Within r2SCAN, a neutral Mn vacancy in TaMnGe (space group P-62m) (Mn-rich) is found to have a defect formation energy of 1.22 eV.

Within r2SCAN+U, a neutral W-site vacancy in tetragonal tungsten oxide WO2 (space group P42/mnm, no. 136) (W-rich regime) is found to have a defect formation energy of 1.90 eV.

Al on the Si site in orthorhombic Cu2 Hg1 Se4 Si1 (space group Pmn21, no. 31) was studied in r2SCAN with HSE06 band edges, where its transition level above valence band (0/-1) equals 0.04 eV and its transition level below conduction band (0/-1) equals 1.01 eV.

Within r2SCAN with HSE06 band edges, Ge on the B site in zinc-blende BP (under the most favorable growth conditions for the defect) (remark: further charges may be stable) is found to have a formation energy with Fermi level at valence band top (charge +1) of 0.86 eV and a formation energy with Fermi level at valence band top (charge 0) of 2.77 eV.